Crystal & Case & Theory & Remark & Log10 of the reaction probability per collision from the gas (300 °C, if the layer doesn't block it) \\
\hline
splitting of surface-bound (CH₃)₂NNH₂ into surface-bound CH₃N(CH₂)NH₂ and one H adatom on Ru(0001) with C6H5C2H5 preadsorbed at an areal density of 1.3 nm⁻² & 1.59 nm² cell, PhEt: ethylbenzene & harmonic transition-state theory on RPBE//rev-vdW-DF2 & any barrier to entering the layer is left out; may be too fast, as any rise to the separated fragments isn't counted & -15.1 \\